Within HSE12s+SOC, the (0001) surface of Na3Bi (space group P-3c1) (14.4 Å film) is found to have an electron affinity of 2.64 eV. Sn2In2AuSb (space group R-3m, #166) was studied in PBEsol, where its DOS within ~0.2 eV of EF equals 0.398 states/eV per atom.